Computed values

Q: What does DFT (PBEsol) give for In₂Bi₃Sb in P-6m2 (remark: doubtful: the cell and its end members may not have kept one structure)?
A: The formation energy referenced to the P6/mmm phases of InBi₂ and InSb₂ is 3.077 meV per atom.

Task: estimate the DFT-LDA result for RuPdGa2 in Fm-3m (remark: doubtful: it includes the strain energy of another functional's geometry).
Answer: formation energy from the elements -0.48 eV atom⁻¹

Task: estimate the HSE06+D3 result for an ultrathin sheet of LuH₂Br in R-3m (layer count 2).
Answer: separation of the outermost nuclei along the surface normal 17.32 Å and average spacing between neighboring layers 10.39 Å

Q: What does r2SCAN meta-GGA give for a neutral Mg vacancy (V_Mg) (14-fold site) in CaMg₆Cu₆ in P6/mmm (supercell of 39 atoms)?
A: The average outward displacement of the defect's nearest neighbors is -0.072 Å and the maximum change in position of a host atom is 2.505 Å.

Task: estimate the DFT (PBEsol) result for the (010) surface of NaHgSe in C2/m (10.7 Å slab).
Answer: specific surface energy 0.23 J/m^2

Task: estimate the r2SCAN+rVV10 result for an ultrathin sheet of HfSeTe in P-3m1 (layer count 2).
Answer: VBM depth below vacuum 4.96 eV

Task: estimate the HSE06 hybrid DFT result for the (010) surface of BaSr4O5 in C2/m (5.5 Å film).
Answer: VBM depth below vacuum 3.46 eV

Q: What does DFT-LDA give for CaB₂C₂ in I4/mcm?
A: The conduction-band effective mass is 0.64 m_e.

Task: estimate the r2SCAN meta-GGA result for Al₂Ga₂Se₄TeS in P1.
Answer: theoretical energy gap 2.16 eV

Q: What does WC give for CaLaCd₂ in Fm-3m?
A: The D(E) averaged from about 0.4 eV below to about 0.4 eV above E_F is 0.724 states/eV per atom.

Q: What does rVV10 give for Sn₃TeSe₈ in R-3m?
A: The formation energy from the elements is -0.21 eV atom⁻¹.

Task: estimate the DFT (PBEsol) result for the (001) surface of Mg₅Pt₆In in Immm (12.5 Å slab).
Answer: D(E) averaged from about 0.2 eV below to about 0.2 eV above E_F 0.371 states/eV per atom

Task: estimate the MACE-MPA-0 (machine-learned potential) result for NiCu₆ in C2/m.
Answer: lowest zone-center optical phonon frequency (negative if imaginary) 104.5 cm^-1

Task: estimate the DFT-LDA result for substitutional Sb on the Ge site (Sb_Ge) (site 2 of 7) in Y₄Ge₇ in P2₁ (1 out of 28).
Answer: theoretical E_gap (HOMO-LUMO) 0.000 eV

Task: estimate the GAM result for the (010) surface of Hg3Zn2Se2Te3 in Cm (8.7 Å film) (remark: doubtful: it includes the strain energy of another functional's geometry).
Answer: specific surface energy 0.08 J/m^2

Q: What does r2SCAN meta-GGA give for YFeF6 in Fm-3m (remark: doubtful)?
A: The conduction-band effective mass is 4.82 m_e.

Task: estimate the r2SCAN meta-GGA result for the (100) surface of BaMg₅Ga₂ in Immm (11.2 Å slab).
Answer: work function 3.35 eV

Task: estimate the HSE06 hybrid DFT result for Bi substituting for Sb (site 3 of 3) in In6P2AsSb3 in Pm (1 in 6).
Answer: theoretical E_gap (HOMO-LUMO) 0.077 eV

Task: estimate the BEEF-vdW result for the (100) surface of HfNbPd in P4/nmm (8.5 Å film).
Answer: D(E) averaged from about 0.2 eV below to about 0.2 eV above E_F 0.856 states/eV per atom

Q: What does DFT-LDA give for Ta₅Ga₂C₃ in R-3m?
A: The D(E) averaged from about 0.4 eV below to about 0.4 eV above E_F is 0.286 states/eV per atom.

Q: What does PET-OMAD-S (machine-learned potential) give for Sc₄HfN₅ in Immm?
A: The bulk modulus B_0 is 204 GPa.

Task: estimate the r2SCAN+D3(BJ) result for BiSbOS₂ in P4/nmm.
Answer: formation energy from the elements -0.77 eV atom⁻¹

Q: What does HSE12s give for substitutional Si on the C site (Si_C) (6-fold site) in Cr₃C₂ in Cmcm (1 out of 12) (remark: doubtful: this method may have relaxed the cell to another structure than the given one)?
A: The D(E) averaged from about 0.4 eV below to about 0.4 eV above E_F is 0.381 states/eV per atom.

Task: estimate the r2SCAN meta-GGA result for ordered Hf₂Sn₀.₅Ge₀.₅ in P4/mcc.
Answer: lattice constant a 6.739 Å and length of lattice vector c 5.452 Å